## MnSe in P63/mmc
AM05 results
remark: not the ground state
magnetic moment: 1.99 Bohr magnetons per atom